DFT results

Within r2SCAN meta-GGA, HfN in P63/mmc (biaxially strained by -3% in the (0001) plane) is found to have a density of states within about 0.4 eV of the Fermi level of 0.251 states/eV per atom.